Simulation summary

r2SCAN+rVV10 predicts that a shorted MIM capacitor with a wurtzite AlN(0001) dielectric and Cu(001) electrodes (8 cation layers thick, fcc Cu strained to match the film, abrupt interfaces, single domain) (remark: not checked against measurements; the electrode is strained by up to 6.4%) has an out-of-plane electric field E_film (negative if opposed to the polarization P) of -5.0 MV/cm.
r2SCAN+rVV10//rev-vdW-DF2 gives the reaction SiH3I* → SiH2I* + H* on Si/Ti-terminated Ti5Si3(0001) (remark: not checked against measurements; run without spin, with rev-vdW-DF2's change with spin added; the program warned about an electronic state; an adsorbate has partly split) a reaction energy at infinite separation of the adsorbed species of -1.19 eV.
PBEsol on HSE06 geometries predicts that C in an interstitial position in wurtzite AlN in P63mc (defect charge 0, total spin 1, approximate point group Cs) (remark: such values missed their lab check; the ground state is unsure; not corrected for spin contamination; values under 150 MHz may be the supercell's) has a spin-spin contribution to the zero-field splitting D of 10189 MHz and an unsigned ZFS E value (electron spin dipolar term only) of 9 MHz.
RPBE + defect scattering theory predicts that Ru2Si in Pnma (remark: not checked against measurements) has a dilute-limit residual resistivity increase per at.% of excess Ru, off-stoichiometry accommodated by Ru antisites on the Si sublattice of 42.9 micro-ohm cm and a dilute-limit defect resistivity per at.% of excess Si, compensated by Si antisites on the Ru 4c site whose nearest neighbour is Si, 2.45 Å away of 51.8 micro-ohm cm.
r²SCAN predicts that a Ga atom (neighbours O at 1.82, 1.83, 1.87 and 1.88 Å; nearest metal Ga at 2.90 Å; 4.58 Å from the defect) at an O vacancy holding one H (charge 0; as H on metal; the missing O was bonded to 4 Ga; nearest metals Ga at 1.6 Å, Ga at 2.0 Å, Ga at 2.2 Å, Ga at 2.2 Å and Ga at 3.3 Å) in amorphous Ga2O3 (remark: not checked against measurements; a learned potential made the glass; it may ionize in a larger cell; this method's Ga and In couplings were 30 to 70% too small in two measured radicals; the isotropic part lacks core polarization; this form is never the stable one in HSE06) has an isotropic hyperfine coupling a_iso of gallium-69 of 107 MHz, a ⁶⁹Ga principal HFCC (smallest in magnitude) of 103 MHz, an intermediate-magnitude ⁶⁹Ga A-tensor principal component of 103 MHz and a principal value of A(⁶⁹Ga) with the largest magnitude of 115 MHz.
r²SCAN predicts that an In atom (neighbours O at 2.12, 2.14, 2.15 and 2.31 Å; nearest metal Ga at 3.00 Å; 2.0 Å from the defect) with the most spin in its sphere at an O vacancy (charge +1; the missing O was bonded to 1 In and 3 Ga; nearest metals In at 2.0 Å, Ga at 2.1 Å, Ga at 2.2 Å, Ga at 2.4 Å and Ga at 3.1 Å) in a-InGaO (In:Ga = 1:2) (remark: a learned potential made the glass; this form is never the stable one in HSE06) has a l = 0 component of the spin population in the atom's PAW augmentation sphere of 0.152 electrons, a p-electron spin moment of the atom within its PAW sphere of 0.062 electrons and a n_d↑ − n_d↓ in the atom's PAW sphere of 0.005 electrons.
PBEsol ΔSCF on HSE06 geometries predicts that an N atom (bonded to 1 H at 1.02 Å and 2 Si at 1.77 to 1.80 Å; 1.8 Å into the amorphous Si3N4 from the interface at the N face (000-1) of GaN) in a stack of Si3N4/GaN system (polar GaN orientations) (remark: atoms' shifts narrowly missed their lab check; one small model of the interface; includes this model's interface dipole) has a core-level shift (CLS) of N 1s from its mean binding energy at interior sites of the GaN of 0.65 eV, a N 1s BE shift due to initial-state effects, relative to the average BE inside the GaN of -0.24 eV and a final-state term of ΔE_B(N 1s) relative to the mean line in the GaN interior of 0.89 eV.
scalar-relativistic CCSD(T) predicts that an isolated neutral Na–W atom pair (lowest-energy state found, zero impact parameter, as a function of c.m. collision energy) (remark: not checked against measurements) has a r_min at 300 eV of 0.739 Å, a r_min at 1000 eV of 0.527 Å and a r_min at 3000 eV of 0.362 Å.